{"formula": "monoclinic YMg32Rh31Si32", "sg": "Cm", "xc": "PBEsol", "theoretical density [g/cm3]": 5.58, "energy relative to competing phases [meV atom⁻¹]": 28, "total density of states (TDOS) at EF [per eV per atom]": 0.38}
{"formula": "orthorhombic SrCd4Ge2", "sg": "Cmmm", "xc": "r²SCAN", "net magnetization [Bohr magnetons per atom]": 0.00}
{"formula": "orthorhombic SbAsSe3", "sg": "Pnma", "xc": "r²SCAN", "optical dielectric constant calculated with r2SCAN": 17.58}
{"formula": "tetragonal BaLa2ZnS5", "sg": "I4/mcm", "case": "(102) face", "xc": "r²SCAN", "specific surface energy [J m-2]": 0.62}
{"formula": "orthorhombic Ca4BiBr5", "sg": "Cmmm", "xc": "r²SCAN+rVV10", "shear elastic modulus [GPa]": 13, "elastic modulus [GPa]": 35}
{"formula": "pyrochlore yttrium digermanate", "case": "Rh_Ge", "xc": "r²SCAN, against HSE06's band edges", "donor ionization energy ΔED from the conduction band edge [eV]": 3.45, "acceptor ionization energy ΔEA from the valence band edge [eV]": 2.61, "ionisation energy of the defect's deepest level with respect to the closer band edge [eV]": 2.58}
{"formula": "tetragonal Sc2MgRh4Ge3", "sg": "P-4m2", "xc": "r²SCAN", "volume per atom [A^3/atom]": 16.9}
{"formula": "monoclinic La24Ga7TiO48", "sg": "Cm", "xc": "r²SCANh", "remark": "the magnetic order is undecided", "net magnetization [Bohr magnetons per atom]": 0.01}
{"formula": "tetragonal V3B2", "sg": "P4/mbm", "xc": "LDA", "shear elastic modulus [GPa]": 219, "elastic modulus [GPa]": 525}
{"formula": "hexagonal Zr5InPb3", "sg": "P63/mcm", "xc": "RPBE", "remark": "−2.53 eV on another face", "E_ads(N) from RPBE [eV]": -2.25}
{"formula": "HfTi3O8", "sg": "P-1", "case": "(11-2) surface", "xc": "r²SCAN", "remark": "perhaps lowered by a distortion", "specific surface energy [J m-2]": 0.98}
{"formula": "CaSbO3", "sg": "P21", "case": "no spin", "xc": "r²SCAN", "formation enthalpy [eV/atom]": -2.22}
{"formula": "cubic Mn (elemental manganese)", "sg": "Im-3m", "case": "spin-restricted", "expt.": "Mn (β, P4332): formation enthalpy 2 kJ/mol (298 K)", "xc": "r²SCAN", "formation enthalpy [eV/atom]": 0.58}
{"formula": "monoclinic Ba8MnNb7O28", "sg": "Cm", "xc": "r²SCAN", "theoretical density [g/cm3]": 4.22, "energy relative to competing phases [meV atom⁻¹]": 111, "cohesive energy of the solid [eV/atom]": 6.25}
{"formula": "Ti2GeC MAX phase", "sg": "P63/mmc", "xc": "r²SCAN", "shear elastic modulus [GPa]": 115, "elastic modulus [GPa]": 281}
{"formula": "cubic ordered Hg0.25Zn0.75Te", "sg": "P-43m", "xc": "HSE06", "calculated Eg (direct) [eV]": 1.60, "calculated band gap with SOC [eV]": 1.29}
{"formula": "Tl2MnCl4", "sg": "P21/m", "xc": "r²SCAN+rVV10", "net magnetization [Bohr magnetons per atom]": 0.00}
{"formula": "tetragonal MnTaO4", "sg": "I41md", "xc": "r²SCAN", "maximum on-site magnetic moment [μ_B]": 3.32, "magnetization [T]": 0.70, "energy of the lowest non-ferromagnetic order relative to the ferromagnetic state [meV per magnetic atom]": 11}
{"formula": "hexagonal Ba2La3Si7", "sg": "P-62m", "xc": "r²SCAN", "volume per atom [A^3/atom]": 26.1}
{"formula": "hexagonal LiMg7", "sg": "P-6m2", "xc": "r²SCAN", "elongation ratio of the Wulff shape": 1, "Wulff shape flatness": 1.01, "area fraction of the dominant facet family in the Wulff shape [%]": 46, "mean surface energy of the equilibrium morphology [J m-2]": 0.69, "formation energy of a 5 nm nanoparticle [eV/atom]": 0.104, "sphericity of the Wulff shape": 0.93}
{"formula": "tetragonal Sr3Nb2O7", "sg": "I4/mmm", "case": "(101) face", "xc": "r²SCAN", "specific surface energy [J m-2]": 1.10}
{"formula": "cubic Ni2FeO4", "sg": "Fd-3m", "xc": "r²SCAN", "maximum on-site magnetic moment [μ_B]": 3.55, "magnetization [T]": 0.34, "absolute DOS spin polarization at EF [%]": 100}
{"formula": "tetragonal MnFe2Co3", "sg": "P4/mmm", "case": "(001) face", "xc": "r²SCAN", "adsorption energy of H2O calculated with the r²SCAN functional [eV]": -0.58, "adsorption energy of NH3 calculated with the r²SCAN functional [eV]": -0.82, "r²SCAN relative adsorption energy ΔΔE_ads(H2O − NH3) [eV]": 0.249}
{"formula": "triclinic SbPO2F6", "sg": "P-1", "case": "(100) face", "xc": "r²SCAN+rVV10", "specific surface energy [J m-2]": 0.12}